Simulation summary

r2SCAN on PBEsol geometries gives a random distribution of yttrium vacancies in hexagonal YAl3 (P63/mmc) (Y-site fraction 25%, overall site fraction 6.2/100) (remark: a cell changed shape, which a film might not allow) an approximate Y share of the projected DOS at the Fermi level of 53 % and an approximate Al share of the projected DOS at the Fermi level of 47 %.